Computed values

[PET-MAD-S 1.6 (machine-learned potential)] HfAuAl in #216: bulk modulus = 134 GPa
[r2SCAN] Zr8Ni3Ge in P422, on the lattice of Zr8Si3Ge (remark: without LO-TO splitting): highest zone-center phonon = 212 cm⁻¹
[RS-DDH] AlBN₂ in #26: calculated band gap = 5.94 eV
[HSE06] MgMnC2O6 in R-3, -1.5% biaxial strain in the (10-10) plane, other dimensions held: lowest optical phonon at the zone centre (negative if imaginary) = 177.3 cm⁻¹
[SCAN+rVV10] MgGeS₂ in #186: electron effective mass = 0.41 electron masses
[PBEsol] Hg₃S₂Se in #31: volume = 26.5 Å³ per atom
[PBEsol] Ta₄NbW in #12, -0.8% biaxial strain in the (010) plane: density of states within about 0.2 eV of the Fermi level = 1.107 states/eV per atom, energy relative to the unstrained cell = 2.070 meV/atom, mean in-plane stress, positive in tension = -2.434 GPa
[r2SCAN] Sr₂In₂PAs in #187, on the lattice of Sr2Au2PAs: density of states within about 0.2 eV of the Fermi level = 0.467 states/eV per atom
[EAM (force field)] TaAg2 in Cmcm: volume = 17.7 Å³ per atom
[PBEsol] Sr₃In₂SnGe in #44: formation energy = -0.56 eV per atom
[PBEsol] CoIr₅ in #123: magnetic moment = 0.24 μB per atom
[MACE-MPA-0 (machine-learned potential)] Nb₃B₄ in #71, -1.6% biaxial strain in the (100) plane: lowest optical phonon at the zone centre (negative if imaginary) = 196.8 cm⁻¹
[PET-MAD-S 1.6 (machine-learned potential)] InAl₄N₅ in #44: lowest optical phonon at the zone centre (negative if imaginary) = 128.9 cm⁻¹, mean lattice thermal conductivity at 300 K = 76.08 W/(m K), mean lattice thermal conductivity at 300 K with a single isotope of each element = 76.36 W/(m K)
[r2SCAN] CoHgC₄N₄Se₃S in #1: lowest optical phonon at the zone centre (negative if imaginary) = 35.61 cm⁻¹
[r2SCAN] Pt₄Pd in #166: density = 19.38 g/cm³, mean distance to the nearest neighbour = 2.771 Å, lattice constant a = 2.772 Å, lattice constant c = 34.25 Å, mean distance from the Pd site to its 12 nearest neighbours = 2.771 Å
[HISS] Mo₃As in #223, on the lattice of Nb3As: calculated band gap = 0.00 eV
[r2SCAN] CoPtSi₄ in #123, at 3 GPa: resistivity from phonons at 300 K (in the basal plane) = 12.61 μΩ cm, resistivity from phonons at 300 K (along c) = 17.85 μΩ cm, electron-phonon coupling constant λ = 0.350, electrons' mean free path at 300 K = 12.71 nm
[HSE06+BSE] TlGaF₄ in #123, on the lattice of CsGaF4: binding energy of the lowest direct exciton = 1.069 eV, energy of the lowest bright exciton = 4.920 eV, refractive index at 589 nm with excitons = 1.812
[PBEsol] CaCuO₂ in #123, -0.75% uniaxial strain along [110]: density of states within about 0.2 eV of the Fermi level = 0.174 states/eV per atom, mean Fermi velocity = 6.746 10⁵ m/s, energy relative to the unstrained cell = 0.636 meV/atom, uniaxial stress, positive in tension = -2.386 GPa
[HSE06] Li₄HgN₂ in #166: calculated smallest direct gap = 2.186 eV
[r2SCAN+rVV10] CdAl4Sb4S in R3m: formation energy = -0.37 eV per atom
[PET-OMat-S (machine-learned potential)] double perovskite Ba₂MgTeO₆: lowest optical phonon at the zone centre (negative if imaginary) = 118.0 cm⁻¹, mean lattice thermal conductivity at 300 K = 5.415 W/(m K), mean lattice thermal conductivity at 300 K with a single isotope of each element = 5.455 W/(m K)
[r2SCAN+rVV10] Ta₂WSnTe₈ in #156: density of states within about 0.4 eV of the Fermi level = 0.531 states/eV per atom
[r2SCAN] Sn₆STe₅ in #164, -4.5% biaxial strain in the (10-10) plane, other dimensions held: mean distance to the nearest neighbour = 3.001 Å, shortest distance from Te to its first shell of neighbours = 3.058 Å, longest distance from Te to its first shell of neighbours = 3.136 Å
[SevenNet-l3i5 (machine-learned potential)] L12 FePd₃, +4.5% biaxial strain in the (110) plane: energy relative to the unstrained cell = 56.55 meV/atom, mean in-plane stress, positive in tension = 13.52 GPa
[AM05] Mg4RhAg in P4/mmm: volume = 17.9 Å³ per atom
[HSE12s] C15 CaAl₂ in #227: density of states within about 0.2 eV of the Fermi level = 0.420 states/eV per atom
[PET-OMat-S (machine-learned potential)] NiAs-type MgSe: mean lattice thermal conductivity at 300 K = 4.069 W/(m K), lattice thermal conductivity across the c axis at 300 K = 3.531 W/(m K), lattice thermal conductivity along the c axis at 300 K = 5.146 W/(m K), mean lattice thermal conductivity at 300 K with a single isotope of each element = 4.166 W/(m K)
[LDA] ZrCo2P2 in P-3m1 (remark: doubtful: it includes the strain energy of another functional's geometry): formation energy = -1.08 eV per atom
[HSE06+D3(BJ)] SAt in #2, on the lattice of SeAt: calculated band gap = 1.31 eV
[PBEsol] Cd₄MgSe₅ in #166: bulk modulus = 70 GPa
[PBEsol] Sc₂CS in #160, +1% biaxial strain in the (0001) plane: energy relative to the unstrained cell = 2.536 meV/atom, mean in-plane stress, positive in tension = 2.958 GPa